Calculated properties

We ran HSE on V4C3 (space group C2/m) and found that its lowest Γ-point phonon frequency excluding acoustic modes (imaginary reported as negative) is 224.9 cm⁻¹.
When Rb3GaH6 (space group Fm-3m) is calculated with PET-OMat-S (machine-learned potential), the lowest Γ-point phonon frequency excluding acoustic modes (imaginary reported as negative) is 61.42 cm⁻¹.
We ran r²SCAN on Sc3N2 (space group P-3m1) and found that its lowest Γ-point phonon frequency excluding acoustic modes (imaginary reported as negative) is 151.7 cm⁻¹.
We ran r²SCAN on CuIn2 (space group R-3m) and found that its lowest Γ-point phonon frequency excluding acoustic modes (imaginary reported as negative) is 55.57 cm⁻¹.
We ran SevenNet-l3i5 (machine-learned potential) on SrSnF6 (space group P312) and found that its lowest Γ-point phonon frequency excluding acoustic modes (imaginary reported as negative) is 58.78 cm⁻¹.
When SrAuAg (space group P-6m2) is calculated with GGA-PBEsol, the lowest Γ-point phonon frequency excluding acoustic modes (imaginary reported as negative) is 59.71 cm⁻¹.
We ran GGA-PBEsol on YAgGa (space group P6_3/mmc) and found that its lowest Γ-point phonon frequency excluding acoustic modes (imaginary reported as negative) is 45.46 cm⁻¹.
When ordered Rb2S0.5Se0.5 (space group P4/mmm) (+0.5% biaxial strain in the (001) plane) is calculated with HSE, the lowest Γ-point phonon frequency excluding acoustic modes (imaginary reported as negative) is 45.18 cm⁻¹.